Calculated properties

compound, system, theory, remark, result
short-circuited Mo(110)/Hf₀.₅Zr₀.₅O₂(001)/Mo(110) capacitor with a polar Pca2_1 film, "8 cation planes thick, ordered alloy, bcc Mo strained to fit the film, abrupt single-domain model, polarization counted from cubic fluorite, with Ti in place of all the outermost cations at its top interface", PBEsol with a finer k-mesh on r2SCAN+rVV10 geometries, not checked against measurements, energy of the up-polarized state relative to the down-polarized state -0.57 J/m2
amorphous In-Ga-Zn-O (In:Ga:Zn = 4:2:3), "O atom (bonded to 2 In and 1 Zn at 1.90 to 2.08 Å), pristine, quenched model 6", r2SCAN, such values missed their lab check; a learned potential made the glass, ¹⁷O C_Q 5.96 MHz; ηQ 0.23
the aqueous cleavage of the Si-N bond of Si(OH)3-NHCH3 (a cluster model of SiCN) by F⁻, "3 further explicit waters, etchant at 1 mol/L, associative path", PBE0-D3(BJ)/SMD//B3LYP-D4, this method missed its lab check; ωB97M-V's Si-N barriers are far below those from measured etch rates, activation free energy at 25 °C (largest rise from the reactants or any earlier minimum) 45.2 kJ mol⁻¹; base-10 logarithm of the per-bond Eyring rate in s⁻¹ at 25 °C and an etchant concentration of 1 mol L⁻¹ 4.9
amorphous Ga-Zn oxide (Ga:Zn = 1:2), "Ga atom (bonded to 4 O; 3.44 Å from the defect) at an O vacancy holding one H (charge -1; as H on metal; the missing O was bonded to 2 Ga and 2 Zn; nearest metals Ga at 1.8 Å, Zn at 2.6 Å, Zn at 2.8 Å, Zn at 3.3 Å and Zn at 3.4 Å)", HSE06 on r2SCAN geometries, "such values missed their lab check; a learned potential made the glass; metals trap two of the electrons, and in HSE06 such forms are almost never as stable as charge +1; includes a lasting rearrangement of the glass", ⁷¹Ga NMR quadrupolar coupling parameter C_Q 29.7 MHz